compound & space group & system & functional & remark & result \\
\hline
ZnRh2O4 & Fd-3m & - & r2SCAN & without LO-TO splitting & highest-frequency Γ mode without LO–TO splitting 620 cm^-1 \\
C$_{8}$H$_{4}$O$_{4}$Sn & C2, no. 5 & - & r2SCAN+rVV10 & - & tin phonon band centre 112 cm^-1; hydrogen phonon band centre 1660 cm^-1; carbon phonon band centre 888 cm^-1; oxygen phonon band centre 487 cm^-1 \\
In2(BF4)F & Cm & - & r2SCAN+rVV10 and r2SCAN & - & maximum longitudinal piezoelectric stress coefficient 0.41 C/m2; hydrostatic d coefficient magnitude 8.6 pC/N; maximum longitudinal g coefficient 150 mV m/N; highest thickness coupling coefficient k_t² 3.5 %; maximum effective transverse piezoelectric coefficient e$_{31}$,f 0.53 C/m2; largest piezoelectric energy harvesting (PEH) figure of merit 1.7 GPa \\
HfZrSeS$_{5}$ & Pm, no. 6 & 300 K & r2SCAN+rVV10 & - & κ$_{ph}$ ∥ a 8.8 W/mK; b-axis lattice thermal conductivity 17 W/mK; κ$_{ph}$ ∥ c 1.6 W/mK \\
fluorite-type NiSi$_{2}$ & - & 600 K & r2SCAN & metallic, and in good metals electrons carry most of the heat; by r2SCAN, their part is 63 W/(m K) at 300 K; the lattice part leaves out scattering by electrons, so may be too high & lattice component of thermal conductivity (κ$_{l}$) 16 W/mK; k$_{L}$ (no isotope scattering) 17 W/mK; lattice thermal conductivity κ$_{L}$ for 100 nm grains 14 W/mK; lattice component of thermal diffusivity 5.4 mm²/s; C$_{V}$ 3.05 MJ/(m³ K); heat-capacity-weighted mean anharmonic linewidth relative to frequency (%) 1.2 \\
Ba$_{2}$SrAl$_{2}$As$_{4}$ & C2/m, no. 12 & - & r2SCAN+rVV10 & - & root mean square displacement (RMSD) of Al along the crystallographic a axis at 298 K 0.095 Å; √⟨u_b²⟩ of Al at 298 K 0.095 Å; root mean square atomic displacement (Al, ∥ c, 298 K) 0.103 Å; root mean square displacement (RMSD) of As along the crystallographic a axis at 298 K 0.096 Å; √⟨u_b²⟩ of As at 298 K 0.094 Å; root mean square atomic displacement (As, ∥ c, 298 K) 0.098 Å \\
tetragonal Cu2MnAlSe4 & I-4, tetragonal & at 300 K & r2SCAN & - & median free path of the heat carriers 130 nm; median speed of heat-carrying phonons 2.1 km/s; median relaxation time τ of the heat carriers 45 ps \\
K4CdP2 & R-3m & - & r2SCAN and r2SCAN+rVV10 & - & ε$_{∞}$ 4.46; ionic permittivity 3.18; index of refraction 2.11; optical birefringence 0.387; R (below E$_{g}$) 0.128; electronic polarisability 31.6 Å³ per formula unit \\
U$_{20}$Si$_{16}$C$_{3}$ & P6/mmm, no. 191 & - & r2SCAN & - & volume magnetization μ$_{0M}$ 0.50 T; spin polarization of the density of states at the Fermi level 47 % \\
As2SeS2 & P21/c & at 300 K & r2SCAN+rVV10 & - & cubic anharmonicity of the forces at classical thermal amplitudes as a percentage of the harmonic term 17; percent of heat-carrying phonon scattering due to four-phonon processes 10; tunnelling contribution as a percentage of thermal conductivity 7 \\
BaMo$_{2}$O$_{3}$(PO$_{4}$)(P$_{2}$O$_{7}$) & Cc, no. 9 & - & r2SCAN+U and HSE06 & - & strongest infrared line wavenumber 1019 cm^-1; infrared intensity I$_{IR}$ of the strongest IR-active phonon 3519 km/mol; total integrated IR intensity 23801 km/mol; maximum polar LO phonon wavenumber 1227 cm^-1 \\
W7MoSe16 & P-6m2 & holes & HSE06 + spin-orbit coupling & - & maximum PF/τ at room temperature 8.0 ×10¹⁰ W/(m K² s); maximum PF/τ at 600 K 22 ×10¹⁰ W/(m K² s); maximum PF/τ at 900 K 34 ×10¹⁰ W/(m K² s) \\
Cu$_{6}$TaNbS$_{8}$ & P-4m2, no. 115 & - & r2SCAN & - & per cent change in a-axis length for a unit-cell volume change of 1 per cent 0.33; percent c-axis strain at 1% volumetric strain 0.33 \\
Zn$_{3}$CoO$_{4}$ & Pmn2$_{1}$, no. 31 & 300 K & r2SCAN+U & - & grain-interior phonon thermal conductivity parallel to a at 100 nm grain size 17 W/mK; lattice thermal conductivity along the b axis within a single 100 nm grain 18 W/mK; intragranular κ$_{lat}$ along the c axis (grain size 100 nm) 22 W/mK \\
PdAs2O6 & P-31m & at 600 K & r2SCAN & - & cubic anharmonicity of the forces at classical thermal amplitudes as a percentage of the harmonic term 16; percent of heat-carrying phonon scattering due to four-phonon processes 7; tunnelling contribution as a percentage of thermal conductivity 4 \\
CuSn(NH$_{3}$)$_{2}$(OH)$_{6}$ & P-1, no. 2 & - & r2SCAN+rVV10 & - & root mean square displacement (RMSD) of O along the crystallographic a axis at 298 K 0.114 Å; √⟨u_b²⟩ of O at 298 K 0.116 Å; root mean square atomic displacement (O, ∥ c, 298 K) 0.135 Å \\